Simulation summary

According to RPBE//rev-vdW-DF2, the reaction Ru(Me-amd)2(CO)2* → Ru(Me-amd)2(CO)* + CO* on Ru(0001) precovered with 12.6 Si per nm² (1.59 nm² cell, Me-amd: N,N'-dimethylacetamidinate) (remark: the surface itself rearranges; an adsorbed state may be short-lived; the layer has a lower arrangement that the search missed; the layer rearranges into a lower form than its reference; the search may have missed a lower arrangement of the layer; DFT didn't follow the whole path; the reactant is unbound in this method, so this means little) has an Ea from the adsorbed reactant of 1.61 eV.
According to LC-ωPBE-D3(BJ)/SMD//B3LYP-D4, the hydrolysis by H2O(l) of the Si–N linkage in hydrogen-rich nitride or polysilazane modeled as the SiH3-NHSiH3 cluster (3 further explicit waters, in pure water, associative path) (remark: this method missed its lab check; the change with temperature is unreliable; ωB97M-V's Si-N barriers are far below those from measured etch rates) has a per-bond log10 TST rate (rate in s⁻¹) in water alone at T = 80 °C of -2.1 and a per-bond log10 TST rate (rate in s⁻¹) in water alone at T = 160 °C of -0.7.
At the r2SCAN level, InP (F-43m) with O on 6.25% of the P sites (1.2×10²¹ cm⁻³) (periodic array of neutral dopants, at the undoped r2SCAN+rVV10 lattice, no spin-orbit coupling) (remark: not checked against measurements; its carriers are neither clearly free nor bound) shows a calculated average energy of the dopant-induced band in the gap above Ev of 1.13 eV, a calculated onset of the in-gap impurity band (VBM set to zero) of 0.23 eV, a calculated upper edge of the in-gap impurity band relative to the VBM of 1.28 eV, an in-gap impurity band (IB) occupancy of 50 %, an O character of the in-gap impurity band of 6 % and an in-gap IB weight on the NN atoms of O of 39 %.
According to r2SCAN+rVV10, the reaction Al (adatom) + Si (top layer) → Al (top layer) + Si (adatom) (an adatom's exchange into the top layer) on clean Si0.5Ge0.5(001)-(2×1) at the in-plane lattice constant of Si (−2.0% strain) (2.36 nm² cell) (remark: one random arrangement of the alloy) has a zero-point correction to the activation barrier of -0.03 eV and a ΔZPE of reaction of -0.02 eV.
According to PBE0-D3(BJ)//ωB97X-D3(BJ), gaseous GaMe2(NEt2) (name: (diethylamido)dimethylgallium) has an IP_vert of 7.56 eV.
According to transition-state theory on r2SCAN+rVV10, the reaction O-H* + Hf(NO3)4 → O-Hf(NO3)3* + HNO3 at a full inhibitor layer of acetic acid (bound by AcOH + OH* → C2H3O2* + H2O; 3.4 per nm²), less one molecule per cell, on OH-terminated amorphous SiO2 (4.1 OH nm⁻²) (1.45 nm² cell, gas at 10 Pa) (remark: not checked against measurements; one patch of a glass that a learned potential made; the slab has a lower form; with estimated vibrations) has a base-10 logarithm of the per-site net rate in s⁻¹ at 150 °C, assuming no competing reactions of 1.2, a base-10 logarithm of the per-site net rate in s⁻¹ at 250 °C, assuming no competing reactions of 2.7 and a base-10 logarithm of the per-site net rate in s⁻¹ at 350 °C, assuming no competing reactions of 2.1.
At the LDA on r2SCAN geometries level, slip by 1/2[1-10] on the (111) plane in ZnTe [No. 216] (in the glide set) (remark: not checked against measurements) shows an unstable stacking fault energy γ_usf with in-plane relaxation also allowed of 720 mJ/m².
According to r2SCAN on r2SCAN+rVV10 geometries, one triplet O2 molecule in OSG (SiCOH) with two methyl groups per three Si atoms (modeled as Si27C18O45H54) (at one cell's bottleneck, centred 1.84 Å from the nearest atom of the undisturbed glass, closest contact O to H 2.23 Å) (remark: not checked against measurements; the glass is a bond-switching model; the search can miss sites where the gas takes an electron or reacts) has an ETS − E_gas for permeation (TS: highest point of the easiest path through the glass, gas: free-gas reference state) of 0.51 eV and an activation energy for diffusion, from the most stable site to the top of the easiest path through the glass of 0.55 eV.
According to ωB97M-V/SMD//B3LYP-D4, OH⁻-induced splitting of GeHF2-SiH3 (SiGe model cluster) at its Ge–Si bond under aqueous conditions (3 further explicit waters, etchant at 1 mol/L, associative path) (remark: this method missed its lab check; no saddle was found, so a constrained structure stands in for it; in ωB97M-V/SMD it lies below a neighboring minimum, so is no barrier from that side) has a G(TS1) − G(separated reactants) for Ge–O formation at 25 °C of 30.6 kJ mol⁻¹.
At the HSE06 level, Hf0.5Zr0.5O2:Sc,W (6.25 and 3.12 cat%, respectively) in the monoclinic P21/c phase (stress-free, one quasi-random Zr15Hf14Sc2WO64 cell) (remark: not checked against measurements) shows a calculated electronic band gap (counting any defect levels) of 4.0 eV.
According to ωB97M-V//ωB97X-D3(BJ), the gas-phase dissociative electron attachment e⁻ + SnF(dmamp) → SnF + dmamp⁻ (dmamp: 1-dimethylamino-2-methyl-2-propoxo) (remark: not checked against measurements) has a thermodynamic energy threshold E_thr at 0 K of 2.39 eV.
According to LDA, P42/nmc-phase HfO2 whose cation sites are 6.25% Mg and whose O sites are 3.12% vacant, the vacancies compensating the dopant (stress-free, one quasi-random Hf30Mg2O62 cell) (remark: the same calculation in r2SCAN+rVV10 missed its lab check; the tetragonal cell is distorted, and is tetragonal only on average) has an energy relative to the polar orthorhombic Pca2_1 phase of 5.3 meV per formula unit.